Simulation summary

1. ZnScY in Pnma: r²SCAN volume-normalized absorption cross section of a small nanosphere in water (400–700 nm) 17 μm²/μm³, volume-normalized absorption cross section of a small nanosphere in water (700–1350 nm) 5.3 μm²/μm³
2. YNi2AsN in Cmcm: r²SCAN volume-normalized absorption cross section of a small nanosphere in water (400–700 nm) 20 μm²/μm³, volume-normalized absorption cross section of a small nanosphere in water (700–1350 nm) 7.9 μm²/μm³
3. Sb$_{3}$AsTe$_{3}$ in R-3m: r2SCAN+rVV10 volume-normalized absorption cross section of a small nanosphere in water (400–700 nm) 7.1 μm²/μm³, volume-normalized absorption cross section of a small nanosphere in water (700–1350 nm) 1.8 μm²/μm³
4. GaCrTaC in P6$_{3}$mc: r²SCAN volume-normalized absorption cross section of a small nanosphere in water (400–700 nm) 12 μm²/μm³, volume-normalized absorption cross section of a small nanosphere in water (700–1350 nm) 4.6 μm²/μm³
5. GaCuTi$_{4}$N$_{2}$ in P-6m2: r²SCAN volume-normalized absorption cross section of a small nanosphere in water (400–700 nm) 14 μm²/μm³, volume-normalized absorption cross section of a small nanosphere in water (700–1350 nm) 5.4 μm²/μm³
6. YLaB$_{12}$ in P4/mmm: r²SCAN volume-normalized absorption cross section of a small nanosphere in water (400–700 nm) 9.9 μm²/μm³, volume-normalized absorption cross section of a small nanosphere in water (700–1350 nm) 27 μm²/μm³
7. Ni$_{2}$HfY in P4/mmm: r²SCAN volume-normalized absorption cross section of a small nanosphere in water (400–700 nm) 19 μm²/μm³, volume-normalized absorption cross section of a small nanosphere in water (700–1350 nm) 8.0 μm²/μm³
8. SnPdMg$_{2}$ in Pmmn: r²SCAN volume-normalized absorption cross section of a small nanosphere in water (400–700 nm) 13 μm²/μm³, volume-normalized absorption cross section of a small nanosphere in water (700–1350 nm) 3.6 μm²/μm³
9. Mg2Pd5Au in Pbam: r²SCAN volume-normalized absorption cross section of a small nanosphere in water (400–700 nm) 18 μm²/μm³, volume-normalized absorption cross section of a small nanosphere in water (700–1350 nm) 6.5 μm²/μm³
10. Al$_{3}$CuIr$_{2}$Sc$_{3}$ in P-62m: r²SCAN volume-normalized absorption cross section of a small nanosphere in water (400–700 nm) 15 μm²/μm³, volume-normalized absorption cross section of a small nanosphere in water (700–1350 nm) 5.3 μm²/μm³
11. ScZnSn in P63/mmc: r²SCAN volume-normalized absorption cross section of a small nanosphere in water (400–700 nm) 13 μm²/μm³, volume-normalized absorption cross section of a small nanosphere in water (700–1350 nm) 3.2 μm²/μm³
12. RhMn$_{2}$N in R-3m: r²SCAN volume-normalized absorption cross section of a small nanosphere in water (400–700 nm) 16 μm²/μm³, volume-normalized absorption cross section of a small nanosphere in water (700–1350 nm) 4.5 μm²/μm³